Computed values

A complex of a nitrogen-for-oxygen substitution and a carbon-for-silicon substitution in quartz (SiO<sub>2</sub>) (P3<sub>2</sub>21) (charge 0, spin 1/2, about C1 symmetry, nucleus: Si with 3 O at 1.61 to 1.62 Å and 1 N at 1.74 Å, 1.74 Å from the atom with the most spin) was studied in DD-PBE0 on HSE06 geometries, where its net spin on the atom (in its Voronoi cell) equals 0.009 electrons.

A substitutional cadmium impurity in diamond cubic Si (Fd-3m) (charge -1, spin 1/2, about Cs symmetry, nucleus: Si with 3 Si at 2.32 to 2.33 Å and 1 Cd at 2.61 Å, with the most spin) was studied in HSE06 (remark: sensitive to the k-mesh), where its net spin on the atom (in its Voronoi cell) equals 0.349 electrons, its net s spin on the atom (in its PAW sphere) equals 0.016 electrons, its net p spin on the atom (in its PAW sphere) equals 0.136 electrons and its net d spin on the atom (in its PAW sphere) equals 0.001 electrons.

A tungsten-for-hafnium substitution in monoclinic HfO<sub>2</sub> (charge -1, spin 3/2, about C1 symmetry, nucleus: Hf with 7 O at 2.04 to 2.24 Å, 3.41 Å from the atom with the most spin) was studied in DD-PBE0 on HSE06 geometries, where its net spin on the atom (in its Voronoi cell) equals 0.006 electrons.

Within HSE06, oxygen at an interstitial site in w-AlN (charge -1, spin 1/2, about Cs symmetry, nucleus: Al with 4 N at 1.77 to 1.91 Å, 1.77 Å from the atom with the most spin) (remark: this charge is never the stable one) is found to have a net spin on the atom (in its Voronoi cell) of -0.001 electrons, a net s spin on the atom (in its PAW sphere) of -0.003 electrons, a net p spin on the atom (in its PAW sphere) of -0.004 electrons and a net d spin on the atom (in its PAW sphere) of 0.006 electrons.

Within DD-PBE0 on HSE06 geometries, a copper-for-silicon substitution in 4H-SiC (4H polytype, charge -1, spin 1, on the hexagonal site of Si, about C3v symmetry, nucleus: Si with 4 C at 1.85 to 1.90 Å, 3.06 Å from the atom with the most spin, mean of 6 alike) (remark: not fully relaxed) is found to have a net spin on the atom (in its Voronoi cell) of 0.014 electrons.

Within r2SCAN on HSE06 geometries, a complex of a nitrogen vacancy defect and a germanium-for-silicon substitution in β-Si<sub>3</sub>N<sub>4</sub> (charge -2, spin 1/2, on the N site with 3 Si at a mean 1.74 Å, about Cs symmetry, nucleus: Si with 4 N at 1.72 to 1.75 Å, 5.16 Å from the atom with the most spin, mean of 2 alike) is found to have a net spin on the atom (in its Voronoi cell) of 0.007 electrons.

Within PBEsol on HSE06 geometries, a titanium-for-silicon substitution in sinoite (Si<sub>2</sub>N<sub>2</sub>O) (charge -1, spin 1/2, about C1 symmetry, nucleus: Si with 1 O at 1.64 Å and 3 N at 1.67 to 1.74 Å, 3.09 Å from the atom with the most spin) is found to have a net spin on the atom (in its Voronoi cell) of 0.013 electrons.